First-principles data

With HSE06, we obtain for BaSrHfS4 [P2_1/m] a density ρ of 4.303 g/cm³, an average nearest-neighbor distance of 2.563 Å, an a-axis lattice constant of 7.120 Å, a unit-cell edge length b of 7.016 Å, a lattice parameter c of 8.630 Å and a β (conventional cell) of 107.8 deg.